Simulation summary

Crystal; Space group; Method; Result
YbAsO4; I41/amd; r²SCAN shifted to the HSE06 gap; "refractive index perpendicular to the c axis at 589 nm 1.71; refractive index n in the crystallographic c direction at λ = 589 nm 1.80"
C4H10Cu2I2N2; C2/c; r²SCAN+rVV10; "K/G 1.66; P-wave velocity V_P 2.98 km/s; transverse acoustic velocity 1.72 km/s; mean acoustic wave velocity 1.91 km/s; Debye temp. 253 K; κ_min 0.71 W/(m K)"